DFT results

| crystal | case | functional | d_min(N_ads-Ru_surf) [Å] |
|---|---|---|---|
| NH adsorbed on bare Ru(0001) | coverage 0.99 per nm², intact | RPBE | 2.02 |